Computed values

* clean (111) surface of iridium, C atom (bonded to O and 2 C, and to Ir of the surface; C-O 1.41 Å, C-C 1.44 to 1.50 Å, C-surface Ir 2.17 Å) of intact adsorbed acetylacetone (enol), coverage 0.98 per nm²: RPBE ΔSCF on r2SCAN+rVV10 geometries (remark: its lab check passed, but had no case like this) Fermi-referenced C 1s XPS binding energy calibrated to a single measured peak 285.76 eV
* process SF3Br(g) + e⁻ → SF3(g) + Br⁺(g) + 2e⁻: ωB97M-V//ωB97X-D3(BJ) (remark: not checked against measurements) minimum energy thermochemically required for the reaction at 0 K 13.45 eV
* amorphous SiO2 surface model (OH coverage = 4.1 nm⁻²), band of the Si-O stretch of OH bonded to Si (mixed with the antisymmetric Mo-O stretch of O bonded to Mo and Si; Si-O stretch of O bonded to Mo and Si; the lower in wavenumber of 2 such; one mode per cell) at the reacting site after the step O-H* + O-MoCl4* → (O)2MoCl3* + HCl (earlier: MoCl5 binds at O-H and loses Cl as HCl), 1.5 nm² cell: rev-vdW-DF2 (remark: one small patch, and a learned potential made the glass; the product may have lower forms) d_avg of the bonds involved in the stretching mode 1.632 Å
* clean (0001) surface of ruthenium, C atom (in C8H10O2Ru; bonded to 2 H, C and Ru; one of 2 alike) of the adsorbed product of the step Ru(dmbd)(CO)3 → Ru(dmbd)(CO)2* + CO* (dmbd = 2,3-dimethylbutadiene), coverage 0.99 per nm²: r2SCAN on r2SCAN+rVV10 geometries (remark: the product may have lower forms; a charge-transfer final state, so the main line may lie higher) q_Bader(C) with the core hole (hole charge included) -1.18 e, ΔN_Bader of the adsorbate (core-hole state minus ground state, overestimates charge transfer) 0.86
* O atom transfer from adsorbed MoOBr2 to the Si-terminated Mo3Si(110) surface, leaving MoBr2*: rev-vdW-DF2 (remark: this method puts whole depositions too far uphill) energy of reaction with all species adsorbed separately 0.14 eV
* Y in place of Hf at the 180° domain wall on (010) in polar orthorhombic (Pca21) Hf0.5Zr0.5O2, with the tetragonal pattern reversed and the polar layers in register, which is locally Pbca, cations ordered in planes that alternate along c, at +1% biaxial strain across the polar axis, charge -1, defect at (0, 0, 0) of the non-polar parent's cell, one defect per 53 Å² of wall, wall moving with oxygen crossing the cation plane: HSE06 on r2SCAN+rVV10 geometries (remark: not checked against measurements; uncorrected for its images' field, which can attract the wall) domain-wall step barrier through the defect, easier direction 1.006 eV, energy barrier for the DW to step through the point defect, hard direction of motion 1.016 eV, highest overall energy barrier for domain-wall motion past the defect in the easier direction 1.006 eV, ΔE_barrier for the DW to pass the defect, overall, harder direction 1.016 eV
* Si(100)-(2×1), with one H on each dimer atom, etch step (*Si)SiF3 + H2O(g) → *SiH + SiF3(OH)(g) (H2O breaking the last Si-Si back bond; once the site has reacted with 2 HF), 1.18 nm² cell: transition-state theory on ωB97M-V//r2SCAN+rVV10 (remark: r2SCAN+rVV10 missed its lab check on barriers) log10(rate/s⁻¹) per free site, from the gas at 1 Torr and 25 °C -20.0, log10(rate/s⁻¹) per free site, from the gas at 1 Torr and 250 °C -10.5, log10(rate/s⁻¹) per free site, from the gas at 1 Torr and 600 °C -5.2, base-10 logarithm of the forward rate constant in s⁻¹ at 25 °C, with the adsorbed state as the initial state -14.2, base-10 logarithm of the forward rate constant in s⁻¹ at 250 °C, with the adsorbed state as the initial state -3.2
* bare Mo(110), reaction Mo(NtBu)2(NMe2)2 → Mo(NtBu)(NMe2)2* + NtBu* (Mo(NtBu)2(NMe2)2 = bis(tert-butylimido)bis(dimethylamido)molybdenum) at a full inhibitor layer of trimethoxy(propyl)silane (bound by Si(nPr)(OMe)3 → SiC5H13O2* + CH2O* + ½ H2; 2.0 per nm²), 1.54 nm² cell, gas at 10 Pa: transition-state theory on optB88-vdW//r2SCAN+rVV10 (remark: not checked against measurements; from a constrained structure, not a true saddle; its electronic state is in doubt; the final products' energy is unknown; with estimated vibrations) log10 of the net rate per site in s⁻¹ at 150 °C, ignoring competing reactions -74.3, log10 of the net rate per site in s⁻¹ at 250 °C, ignoring competing reactions -61.4, log10 of the net rate per site in s⁻¹ at 350 °C, ignoring competing reactions -52.5
* hydroxylated wurtzite ZnO(10-10) with 3.0 terminal OH, 3.0 bridging OH and 3.0 H2O per nm², with BF3 adsorbed, coverage 0.75 per nm², intact: RPBE-D3//r2SCAN+rVV10 (remark: not checked against measurements) adsorption energy, negative when adsorption is favourable -1.19 eV
* Al6Re [Cmcm], Al vacancy, the 8f Al site: r2SCAN + dilute-defect thermodynamics (remark: not checked against measurements) low-T effective defect formation energy, E_f^eff, for the on-stoichiometry crystal 1.23 eV
* bcc-Mo(110)/TaN/bcc-Mo(110) with a roughly 15 Å melt-quenched TaN layer, the lowest in energy of 3 small samples, listed from the bottom up, close-packed rows parallel: DFT (r2SCAN) (remark: a learned potential made the glass) σ_Bader(Mo, bottom) 3.3 e/nm², Bader charge transfer per unit area, TaN (positive when the TaN donates electrons) -5.5 e/nm², areal Bader charge density of the top Mo 2.1 e/nm²
* amorphous InGaZnO4 generated with a cooling rate of 3 K/ps, In atom (bonded to 5 O at 2.11 to 2.18 Å), defect-free, quenched sample 3: HSE06 on r2SCAN geometries (remark: such values missed their lab check, which had only other elements; a learned potential made the glass) ¹¹⁵In NQCC (C_Q) -132 MHz
* beta-Ga2O3 [C2/m], nitrogen-nitrogen pair (N_O–N_O), charge +1, spin 1/2, on the O site with 3 Ga at a mean 1.87 Å and the O site with 3 Ga at a mean 1.87 Å, about C2h symmetry, nucleus: Ga with 3 O at 1.82 to 1.87 Å and 1 N at 1.97 Å, 1.97 Å from the atom with the most spin, mean of 4 alike: r2SCAN on HSE06 geometries (remark: this charge is never the stable one; the isotropic part lacks core polarization; in a test radical the isotropic part was over 25% off the all-electron value) gallium-69 contact hyperfine constant -15.7 MHz, axial hyperfine coupling constant b of ⁶⁹Ga (with A∥ = a + 2b) 5.70 MHz
* zinc blende AlP [F-43m], chlorine on the phosphorus site (Cl_P), charge +2, no free-carrier scattering, 1e20 defects/cm³, 300 K, relaxation-time approximation: PBEsol (partly with r2SCAN force constants) + T-matrix and Boltzmann transport (remark: the same calculation in r2SCAN missed its lab check on dopants that give free carriers; the defect's scattering is probably a little low) 50% accumulation frequency of the lattice thermal conductivity 2.1 THz, phonon mean free path ℓ at which the normalised accumulated κ is 50% 200 nm
* a-Al2O3/a-In3GaZn2O8 stack, O atom (bonded to 1 H at 1.02 Å and 2 In at 2.09 to 2.29 Å; bonded to the added H; 0.9 Å into the amorphous In3GaZn2O8 from the interface) at an O vacancy with added 2 H (charge +4; 2.0 Å into the amorphous In3GaZn2O8 from the interface) in a stack: HSE06 ΔSCF (remark: atoms' shifts narrowly missed their lab check; one small model of the interface; includes a wider rearrangement of the stack; the passivant doesn't stay bonded at the defect) O 1s XPS peak shift toward higher binding energy from the average position inside the amorphous In3GaZn2O8 before the defect is introduced 2.19 eV
* gas-phase reaction SiMe3(acac) → SiMe3 + acac, acac: acetylacetonato: ωB97M-V//PBE0-D3(BJ) (remark: not checked against measurements) bond dissociation energy at 298 K (as an enthalpy) 415.0 kJ/mol, Gibbs free energy of reaction at 298 K and 1 bar 358 kJ/mol, Gibbs free energy of reaction at 500 K and 1 bar 317 kJ/mol, Gibbs free energy of reaction at 700 K and 1 bar 276 kJ/mol
* surface reaction RuH2(PF3)4* + H* → RuH(PF3)4* + H2* on the Al-terminated RuAl(100) surface: rev-vdW-DF2 (remark: this method puts whole depositions too far uphill) energy of reaction with all species adsorbed separately -0.73 eV
* amorphous In-Ga-Zn-O (In:Ga:Zn = 1:3:2), Zn atom (bonded to 4 O; 3.54 Å from the defect) at an O vacancy (charge 0; the missing O was bonded to 1 In, 1 Ga and 1 Zn; nearest metals Ga at 1.4 Å, Zn at 1.6 Å, In at 2.4 Å, Ga at 3.1 Å and In at 3.4 Å): DFT (r2SCAN) (remark: not checked against measurements; a learned potential made the glass; with the core hole its sign may differ) Zn 1s binding energy shift in the initial-state approximation, relative to the Zn mean in the pristine film -0.04 eV, initial-state ΔBE(Zn 1s) vs. the same atom without the defect 0.14 eV
* β-Ga2O3 (C2/m) with 2.78% H occupancy of the O sublattice (N_H = 1.6×10²¹ cm⁻³), periodic array of neutral dopants, site beside 3 Ga (1 of them tetrahedral), at the undoped r2SCAN lattice, site symmetry m, no spin-orbit coupling: TASK on r2SCAN geometries (remark: not checked against measurements; another form is close in energy, and other methods may prefer it; the Fermi level is uncertain) Fermi level relative to the conduction band minimum 0.984 eV
* short-circuited metal-insulator-metal stack (metal: Cu(111), insulator: wurtzite Al0.67Sc0.33N(0001)), 8 cation planes thick, ordered alloy with zigzag chains of the rarer cation, fcc Cu strained to fit the film, abrupt single-domain model: RPBE on r2SCAN+rVV10 geometries (remark: the same calculation in r2SCAN+rVV10 missed its lab check; includes any change in the interface's bonding) change in electron barrier height on polarisation reversal (pointing away from the electrode minus towards it) 0.26 eV
* amorphous HfO2 film surface with an areal OH density of 6.7/nm², reaction EtI → I* + C2H5* (EtI = iodoethane), 1.19 nm² cell, gas at 10 Pa: transition-state theory on r2SCAN+rVV10 (remark: this method missed its lab check on sticking probabilities; one patch of a glass that a learned potential made; the product can fall back, so it assumes a further step that takes 1 s; with estimated vibrations) log10 of the net rate per site in s⁻¹ at 150 °C, ignoring competing reactions -3.0, log10 of the net rate per site in s⁻¹ at 250 °C, ignoring competing reactions -2.4, log10 of the net rate per site in s⁻¹ at 350 °C, ignoring competing reactions -2.1, log10 of the net rate per site in s⁻¹ at 450 °C, ignoring competing reactions -3.1
* gas-phase reaction Ti(N(CH3)2)2Cl2 → TiH(N(CH3)2)Cl2 + CH3NCH2: ωB97M-V//PBE0-D3(BJ) (remark: not checked against measurements) ΔHr(T = 298 K) 213.2 kJ/mol
* corundum (Al2O3), iron on the aluminum site (Fe_Al), charge +2, spin 3/2, about C3 symmetry: hybrid DFT (HSE06) summed spin population Σρ(Al) 0.03 electrons, summed spin population Σρ(Fe) 2.84 electrons, summed spin population Σρ(O) 0.13 electrons
* polar orthorhombic (Pca21) HfO2 with La on 18.8% of the cation sites and compensating vacancies on 4.69% of the O sites, stress-free, one quasi-random Hf26La6O61 cell: DFT (r2SCAN) (remark: not checked against measurements; the polar phase is strongly distorted) bulk modulus K (VRH) 182 GPa, modulus of rigidity (Hill average) 81 GPa
* the gas-phase reaction Al(CH3CH(CH2)CH3)3 → Al(CH3CH(CH2)CH3)2 + CH3CH(CH2)CH3: a collision-limit estimate on ωB97M(2)//PBE0-D3(BJ) with Lindemann falloff (remark: not checked against measurements) log10 of the upper limit to the rate constant in s⁻¹ at 300 °C in 100 Pa of N2 -9.3
* perovskite-type CaTiO3 with 1 Ti atom and 2 O atoms removed from a cell of 8 formula units, lowest arrangement found, stress-free, space group P1, pseudocubic axes a ≤ b ≤ c: DFT-PBEsol (remark: not checked against measurements; includes local shifts around the defects) mean Ti polar displacement along the a axis 0.064 Å, avg. Ti polar shift ∥ b 0.038 Å, mean polar displacement Δ_Ti along c 0.004 Å
* In-Ga-O in the amorphous phase (In:Ga at. ratio 3:1), In atom (bonded to 6 O; 3.62 Å from the defect) at an O vacancy (charge +2; the missing O was bonded to 2 In and 1 Ga; nearest metals In at 2.5 Å, In at 2.6 Å, Ga at 2.9 Å, Ga at 3.1 Å and In at 3.5 Å): DFT (r2SCAN) (remark: not checked against measurements; a learned potential made the glass; without the cell's charged background, about 0.2 eV higher per unit of positive charge; with the core hole its sign may differ) In 1s binding energy shift in the initial-state approximation, relative to the In mean in the pristine film 0.42 eV, initial-state ΔBE(In 1s) vs. the same atom without the defect 0.23 eV
* bare copper(111), reaction [C2H5O]* + Hf(OtBu)4 → OtBu* + [C2H5O]Hf(OtBu)3 (Hf(OtBu)4 = tetrakis(tert-butoxo)hafnium) at a full inhibitor layer of ethanol (bound by EtOH → C2H5O* + ½ H2; 4.7 per nm²), less one molecule per cell,, 1.48 nm² cell: r2SCAN+rVV10 (remark: not checked against measurements) reaction energy from the separated reactants to the adsorbed products -1.02 eV, energy of the separated products relative to the separated reactants 0.03 eV
* aqueous cleavage of the Al-F bond of [AlF(H2O)4-F]⁺ by F⁻, 3 further explicit waters, etchant at 1 mol/L, a path on which the metal first binds the new group: ωB97M-V/SMD//B3LYP-D4 (remark: this method missed its lab check; the change with temperature is unreliable; ωB97M-V's barriers on metals are below measured ones) Gibbs energy of activation at 80 °C taken as the largest increase from the reactants or any preceding minimum 66.8 kJ/mol, log10 of the per-bond transition state theory rate in s⁻¹ at 80 °C in 1 M etchant 3.0
* 3-layer stack of BN in Ab Bc Ab stacking, sites lettered from the bottom, anions in capitals: r2SCAN+rVV10 (remark: not checked against measurements) mean on-site electrostatic potential of layer 2 with respect to that of layer 1 (layers labeled from the bottom) 136.0 mV, Δne transferred upwards from layer 1 to layer 2 -3.26 ×10¹² cm⁻², mean on-site electrostatic potential of layer 3 with respect to that of layer 2 (layers labeled from the bottom) -136.0 mV, Δne transferred upwards from layer 2 to layer 3 3.26 ×10¹² cm⁻²
* the aqueous equilibrium [Ir(OH)(H2O)5]²⁺ ⇌ [Ir(OH)2(H2O)4]⁺ + H⁺: PBE0-D3(BJ)/SMD//B3LYP-D4 with no outer waters and a literature proton hydration energy (remark: the same calculation in ωB97M-V/SMD missed its lab check; the method's mean absolute error on like measurements is 4.1 log units) pKa (25 °C) 2.7
* gas-phase reaction SiH3Br → SiH2Br + H: ωB97M-V//PBE0-D3(BJ) bond dissociation energy at 298 K (as an enthalpy) 382.6 kJ/mol, Gibbs free energy of reaction at 298 K and 1 bar 345 kJ/mol, Gibbs free energy of reaction at 500 K and 1 bar 319 kJ/mol, Gibbs free energy of reaction at 700 K and 1 bar 292 kJ/mol